First-principles data

* alpha-quartz silica [P3221, #154], Se_O defect, charge -1, spin 1/2, about C1 symmetry, nucleus: O with 2 Si at 1.61 to 1.62 Å, 4.97 Å from the atom with the most spin: HSE06 (remark: this charge is never the stable one) ¹⁷O A_iso -12.8 MHz, uniaxial hyperfine constant b of the oxygen-17 nucleus (A∥ = a + 2b) -1.21 MHz, nuclear quadrupole coupling constant of ¹⁷O -5.83 MHz, electric field gradient asymmetry parameter 0.26, integrated spin magnetization in the atom's Voronoi volume 0.017 electrons, N_s↑ − N_s↓ in the atom's PAW sphere 0.001 electrons